BEEF-vdW gives Hf2W7 in P-3m1 a density of states within about 0.2 eV of the Fermi level of 0.709 states/eV per atom.
DFT-r2SCAN gives cubic HgSe$_2$ in Fm$\bar{3}$m, No. 225 a density of states within about 0.2 eV of the Fermi level of 0.824 states/eV per atom and a mean Fermi velocity of 6.293 10⁵ m/s.
DFT-r2SCAN gives orthorhombic Ti$_2$Ga in Cmcm, No. 63 (under +3% shear between [001] and [100]) (remark: doubtful: the average over energy may be far from the value at the Fermi level itself, and can even change the other way) a density of states within about 0.2 eV of the Fermi level of 0.872 states/eV per atom.
DFT (LDA) gives tetragonal Nb$_3$Te$_2$ in I4/mmm, No. 139 (uniaxial [110] strain of +1.5%, laterally clamped) a density of states within about 0.2 eV of the Fermi level of 0.517 states/eV per atom.
vdW-DF-cx predicts that SrAg2GeO4 in I222 has a density of states within about 0.2 eV of the Fermi level of 0.038 states/eV per atom.
DFT-r2SCAN predicts that tetragonal FeCo$_5$Ga$_4$ in P4/mmm, No. 123 ((100) biaxial strain, ε$_∥$ = +1.6%, ε$_⊥$ = 0) (remark: doubtful) has a density of states within about 0.2 eV of the Fermi level of 0.332 states/eV per atom, a spin polarisation near the Fermi level of 10.92 % and a largest spin moment on one atom of 3.025 μB.
r²SCAN+rVV10 gives monoclinic Ge$_2$SnSe$_2$Te$_2$ in C2/m, No. 12 (at the lattice parameters of Ge$_2$PtSe$_2$Te$_2$) a density of states within about 0.2 eV of the Fermi level of 0.257 states/eV per atom.
SCAN+rVV10 gives orthorhombic PtPdHgIn in Pmmm, No. 47 (under 12 GPa pressure) a density of states within about 0.2 eV of the Fermi level of 0.394 states/eV per atom and a mean Fermi velocity of 7.261 10⁵ m/s.
PBEsol+SOC gives tetragonal LuNiSi in I4$_1$md, No. 109 a density of states within about 0.2 eV of the Fermi level of 0.651 states/eV per atom.
DFT-r2SCAN gives Au3Mg4 in Immm (on the lattice of Au3Ag4) a density of states within about 0.2 eV of the Fermi level of 0.279 states/eV per atom.
HISS predicts that D022 niobium trialuminide has a density of states within about 0.2 eV of the Fermi level of 0.114 states/eV per atom.
DFT-HSE06 predicts that orthorhombic MgNb$_3$Ir$_2$NiIn$_2$ in Amm2, No. 38 (at the lattice parameters of MgZr$_3$Ir$_2$NiIn$_2$) has a density of states within about 0.2 eV of the Fermi level of 0.358 states/eV per atom.
v2-sregTM predicts that tetragonal SrNiO$_2$ in P4/mmm, No. 123 has a density of states within about 0.2 eV of the Fermi level of 0.513 states/eV per atom, a mean Fermi velocity of 2.433 10⁵ m/s, a spin polarisation near the Fermi level of -54.39 % and a largest spin moment on one atom of 0.495 μB.
vdW-DF3-opt1 gives rhombohedral MgIn$_2$SiSe$_6$ in R$\bar{3}$, No. 148 a density of states within about 0.2 eV of the Fermi level of 0.101 states/eV per atom.
DFT-r2SCAN predicts that tetragonal Zr$_2$RuPt$_3$Si$_4$ in P$\bar{4}$m2, No. 115 (under 10 GPa pressure) has a density of states within about 0.2 eV of the Fermi level of 0.321 states/eV per atom.
DFT-PBEsol gives tetragonal MgZrHg in P4/nmm, No. 129 a density of states within about 0.2 eV of the Fermi level of 0.594 states/eV per atom, a Young's modulus (Hill average) of 102.5 GPa, an elastic constant C11 of 138.7 GPa, an elastic constant C12 of 42.90 GPa, an elastic constant C13 of 73.24 GPa and an elastic constant C33 of 111.0 GPa.
DFT-PBEsol gives tetragonal Pt$_4$AuCu$_5$ in P4/mmm, No. 123 a density of states within about 0.2 eV of the Fermi level of 0.710 states/eV per atom.
WC gives trigonal Sc$_2$Au$_4$Cd$_3$ in P$\bar{3}$m1, No. 164 a density of states within about 0.2 eV of the Fermi level of 0.523 states/eV per atom.
WC predicts that orthorhombic MnPt$_2$Al in Cmmm, No. 65 (remark: not the ground state) has a density of states within about 0.2 eV of the Fermi level of 0.429 states/eV per atom, a mean Fermi velocity of 4.452 10⁵ m/s, a spin polarisation near the Fermi level of -13.84 % and a largest spin moment on one atom of 3.560 μB.
DFT-PBEsol predicts that tetragonal Nb$_6$MoRu in I4/mmm, No. 139 (under +3.6% shear between [110] and [001]) has a density of states within about 0.2 eV of the Fermi level of 0.639 states/eV per atom, an energy relative to the unstrained cell of 5.209 meV/atom and a shear stress of 2.830 GPa.
DFT-PBEsol gives orthorhombic MoTiSe$_4$ in Cmmm, No. 65 a density of states within about 0.2 eV of the Fermi level of 0.737 states/eV per atom.
AM05 predicts that delta-AuSn in P63/mmc (+2% biaxial strain in the (0001) plane, other dimensions held) has a density of states within about 0.2 eV of the Fermi level of 0.342 states/eV per atom, a mean Fermi velocity of 11.49 10⁵ m/s, an energy relative to the unstrained cell of 10.77 meV/atom and a mean in-plane stress, positive in tension of 3.468 GPa.
MS-B86bl predicts that rock-salt tantalum carbide has a density of states within about 0.2 eV of the Fermi level of 0.299 states/eV per atom and a mean Fermi velocity of 10.01 10⁵ m/s.
DFT-r2SCAN predicts that trigonal TiCo$_2$IrSi$_5$ in P3m1, No. 156 (biaxially strained by -1% in the (0001) plane) has a density of states within about 0.2 eV of the Fermi level of 0.507 states/eV per atom, an energy relative to the unstrained cell of 2.379 meV/atom and a mean in-plane stress, positive in tension of -2.038 GPa.
DFT-HSE06 gives orthorhombic Ta$_3$Ti$_2$W$_3$ in Immm, No. 71 (ε_[001] = -0.8%, uniaxial) a density of states within about 0.2 eV of the Fermi level of 0.718 states/eV per atom, an energy relative to the unstrained cell of 0.788 meV/atom and a uniaxial stress, positive in tension of -1.522 GPa.
DFT-HSE06 gives tetragonal PbHgZnTe$_3$ in I4mm, No. 107 (under 1 GPa pressure) a density of states within about 0.2 eV of the Fermi level of 0.375 states/eV per atom.
r²SCAN+rVV10 gives tetragonal MgGa$_6$Al in P4/mmm, No. 123 (under 7.5 GPa pressure) a density of states within about 0.2 eV of the Fermi level of 0.327 states/eV per atom.
DFT (LDA) predicts that an isolated sheet of FeCoPI (strained +1% along both in-plane axes) has a density of states within about 0.2 eV of the Fermi level of 0.549 states/eV per atom.
DFT-r2SCAN predicts that tetragonal Ta$_5$Nb$_2$ in I4/mmm, No. 139 ((001) biaxial strain, ε$_∥$ = -4.5%, ε$_⊥$ = 0) has a density of states within about 0.2 eV of the Fermi level of 1.191 states/eV per atom, an energy relative to the unstrained cell of 110.8 meV/atom and a mean in-plane stress, positive in tension of -23.88 GPa.
r²SCAN-L gives cubic gallium in Pa$\bar{3}$, No. 205 (remark: doubtful) a density of states within about 0.2 eV of the Fermi level of 0.374 states/eV per atom.
DFT-PBEsol predicts that FeNi4Cd3 in P4/mmm (on the lattice of FeNi4Zn3) has a density of states within about 0.2 eV of the Fermi level of 0.546 states/eV per atom, a spin polarisation near the Fermi level of -29.84 % and a largest spin moment on one atom of 2.377 μB.
DFT-r2SCAN gives TaWIr6 in P-6m2 (+2% biaxial strain in the (0001) plane) a density of states within about 0.2 eV of the Fermi level of 0.430 states/eV per atom, an energy relative to the unstrained cell of 24.81 meV/atom and a mean in-plane stress, positive in tension of 13.16 GPa.